First-principles data

Task: estimate the r2SCAN+U shifted to the HSE06 gap result for Fe2P2O7·2H2O in P2_1/c, no. 14.
Answer: static refractive index n(0) 1.65, high-frequency dielectric constant 2.73, refractive index at 589 nm 1.67, zero-frequency electronic birefringence Δn(0) 0.016, birefringence value (Δn) at λ = 589 nm 0.016 and V-number 60

Q: What does r2SCAN+rVV10 give for NbOF3 in P-42_1m, no. 113?
A: The principal component of the electric field gradient at the niobium site is -14.5 ×10²¹ V/m², the asymmetry parameter η of the Nb EFG tensor is 0.18, the size of the Nb NMR quadrupolar coupling C_Q is 112 MHz, the Nb NQR frequency ν_NQR (highest line) is 18.6 MHz, the principal component of the electric field gradient at the oxygen site is 1.36 ×10²¹ V/m² and the asymmetry parameter η of the O EFG tensor is 0.66.

Q: What does r2SCAN+rVV10 give for C5H10N2O6 in P21?
A: The bulk modulus K is 16 GPa.

Task: estimate the r2SCAN result for AlCuPd2 in P4/mmm, no. 123.
Answer: average volume per atom 13.6 Å³/atom

Task: estimate the r2SCAN with spin–orbit coupling result for Ag3YP2S8 in C2/c, no. 15.
Answer: r2SCAN E_g w/ SOC 2.27 eV

Task: estimate the r2SCAN result for Tl2CaOsO6 in C2/m.
Answer: magnetization M 0.00 Bohr magnetons per atom

Task: estimate the r2SCAN+U result for SrCuAtO6 in P312.
Answer: n(Cu 3d) per atom summed over filled states 8.9, Cu 3d-band center vs. VBM (occupied states) -4.42 eV, n(At 6p) per atom summed over filled states 1.5, At 6p-band center vs. VBM (occupied states) -5.21 eV, n(O 2p) per atom summed over filled states 5.0 and O 2p-band center vs. VBM (occupied states) -2.02 eV

Task: estimate the r2SCAN+rVV10 result for La5Se5S in C2/m, no. 12.
Answer: R(450 nm) 15 %, R(550 nm) 16 %, R(633 nm) 9 % and R(650 nm) 8 %

Task: estimate the r2SCAN result for In3O2F5 in Pnma.
Answer: density of states effective mass for electrons 0.29 m_0, effective density of states for electrons at T = 300 K 4e+18 cm⁻³, gap to the next-higher conduction band 0.82 eV, hole mass 2.2 m_0, hole DOS mass m_dh 8.5 m_0 and effective DOS N_v (T = 300 K) 6.2e+20 cm⁻³

Q: What does r2SCAN give for Ag2RuLa3 in P2/m, no. 10?
A: The 400–700 nm absorption cross section per volume of a sphere in water in the small-particle limit is 17 μm²/μm³ and the 700–1350 nm absorption cross section per volume of a sphere in water in the small-particle limit is 6.6 μm²/μm³.

Q: What does r2SCAN give for Al3Ru2La2 in C2/m, no. 12?
A: The mean atoms-in-molecules (AIM) charge on La is 1.28 e, the mean atoms-in-molecules (AIM) charge on Ru is -2.81 e and the mean atoms-in-molecules (AIM) charge on Al is 1.02 e.

Task: estimate the r2SCAN+rVV10 result for PuI2Cl6 in C2/c.
Answer: formation energy from the elements -1.23 eV atom⁻¹

Task: estimate the r2SCAN result for AuPtRhTi in I-4m2, no. 119.
Answer: principal component of the electric field gradient at the titanium site -2.25 ×10²¹ V/m², asymmetry parameter η of the Ti EFG tensor 0.00, size of the Ti NMR quadrupolar coupling C_Q 13.4 MHz, Ti NQR frequency ν_NQR (highest line) 2.88 MHz, principal component of the electric field gradient at the rhodium site 4.42 ×10²¹ V/m² and asymmetry parameter η of the Rh EFG tensor 0.00

Task: estimate the r2SCAN+rVV10 result for InTe5 in Cm.
Answer: principal component of the electric field gradient at the indium site 2.80 ×10²¹ V/m², asymmetry parameter η of the In EFG tensor 0.46, size of the In NMR quadrupolar coupling C_Q 52.2 MHz and In NQR frequency ν_NQR (highest line) 8.55 MHz

Q: What does r2SCAN give for Au2RhLa in C2/c, no. 15?
A: The theoretical bandgap energy is 0.00 eV.

Task: estimate the r2SCAN with spin–orbit coupling result for 8H-CdI2 in P3m1.
Answer: r2SCAN E_g w/ SOC 2.42 eV
As measured, CdI2 (hexagonal) has a band gap of 3.47 eV.